* Ge1 Os4 Ti3(1 1 0) surface (Im3̄m, #229): PBEsol specific surface energy 2.81 J m-2
* magnesium sulphide(0 0 1) surface (P4mm, #99): r2SCAN (remark: may be polar) specific surface energy 0.62 J m-2